First-principles data

| Crystal | Case | Method | Remark | Harmonic wavenumber [cm-1] |
|---|---|---|---|---|
| α-cristobalite SiO2(101) with a single-silanol density of 4.9 nm⁻² | band of the Si-O stretch of O bonded to Mo and Si (mixed with the Mo-O stretch of O bonded to Mo and Si; one mode per cell) at the reacting site after the step O-Mo(NMe2)3* → O-MoH(NMe2)2* + MeN=CH2 (earlier: Mo(NMe2)4 binds at O-H and loses NMe2 as HNMe2), computational cell 1.6 nm² in area | DFT (PBEsol) | such values missed their lab check in r2SCAN+rVV10; the product may have lower forms | 1010 |